DFT results

GaPdMg (P-6m2), neutral vacancy on the Pd sublattice, 36 atoms per supercell, pure elements as reference; DFT-HSE06 (remark: doubtful: it includes the strain energy of another functional's geometry); energy of formation: 2.40 eV
AlPt2Cr (P4/mmm); DFT (LDA); density of states within about 0.4 eV of the Fermi energy: 0.663 states/eV per atom; spin polarization near the Fermi level: 43.65 %; maximum atom-resolved spin moment: 3.062 μB